DFT-PBEsol run on hexagonal MoPtS4 [P-6m2, hexagonal] finished: density of states N(E) averaged over approximately E_F ± 0.2 eV = 0.513 states/eV per atom
DFT (LDA) run on CaSn2ZnSe4 [P4mm], at 1 GPa finished: density of states N(E) averaged over approximately E_F ± 0.2 eV = 0.220 states/eV per atom
r²SCAN+rVV10 run on monoclinic TiHf2NbC4 [C2/m, monoclinic] finished: density of states N(E) averaged over approximately E_F ± 0.2 eV = 0.210 states/eV per atom
DFT-PBEsol run on tetragonal LaNdFeO4 [I4mm, tetragonal] (remark: doubtful) finished: density of states N(E) averaged over approximately E_F ± 0.2 eV = 1.204 states/eV per atom, spin polarization near the Fermi level = 50.98 %
DFT-PBEsol run on trigonal InAu2Sb3 [P3m1, trigonal], under 1.5 GPa finished: density of states N(E) averaged over approximately E_F ± 0.2 eV = 0.498 states/eV per atom
DFT-PBE run on VPBr, ultrathin sheet, -1% in-plane biaxial strain finished: density of states N(E) averaged over approximately E_F ± 0.2 eV = 0.848 states/eV per atom, maximum atom-resolved spin moment = 0.255 μ_B
DFT-PBEsol run on monoclinic Nb2W3C2N3 [Pm, monoclinic] finished: density of states N(E) averaged over approximately E_F ± 0.2 eV = 0.179 states/eV per atom
GFN1-xTB (tight binding) run on orthorhombic PbSi3C2Ge2 [Cmm2, orthorhombic], uniaxial [001] strain of -3%, laterally clamped finished: density of states N(E) averaged over approximately E_F ± 0.2 eV = 0.262 states/eV per atom, E_strained − E_unstrained = 8.132 meV/atom, σ (uniaxial, tension positive) = -5.040 GPa